{"compound": "gas-phase reaction HfCpCl3 + Si(NH2)4 → Hf(NHSi(NH2)3)CpCl2 + HCl", "system": "second reactant: a molecular model of an amino group; surface modeled: silicon nitride", "method": "transition-state theory with Eckart tunneling on ωB97M-V//ωB97X-D3(BJ)", "remark": "not checked against measurements; the pair has a much lower bound form, so the molecule may stay on the site instead; another of the model's groups binds in the highest saddle, which may lie too low", "log10 of the high-pressure-limit rate constant (cm³ molecule⁻¹ s⁻¹) at 100 °C": -16.8, "log10 of the high-pressure-limit rate constant (cm³ molecule⁻¹ s⁻¹) at 200 °C": -16.9, "log10 of the high-pressure-limit rate constant (cm³ molecule⁻¹ s⁻¹) at 300 °C": -16.9, "log10 of the high-pressure-limit rate constant (cm³ molecule⁻¹ s⁻¹) at 400 °C": -16.9}
{"compound": "pristine bixbyite-type In2O3(111)", "system": "C atom (in C2H5S; bonded to 2 H, C and S) of reacted EtSH (split into C2H5S (on In) and H (on O)), coverage 0.56 per nm²", "method": "r2SCAN ΔSCF on r2SCAN+rVV10 geometries", "remark": "not checked against measurements; other products may be lower", "core-level C 1s binding-energy shift (relative to C bonded to 2 H, C and S in gaseous EtSH) [eV]": -1.03, "initial-state part of the C 1s shift (relative to C bonded to 2 H, C and S in gaseous EtSH) [eV]": 0.46, "final-state (screening) part of the C 1s shift (relative to C bonded to 2 H, C and S in gaseous EtSH) [eV]": -1.49}